## Na2CdGe2S6 (space group Cc)
r2SCAN results
cohesive energy E_coh: 3.41 eV atom⁻¹

## BaCrO4 (barium chromate(VI)) (space group Pnma)
rVV10 results
c33: 109 GPa
c44: 0.7 GPa
c66: 17.2 GPa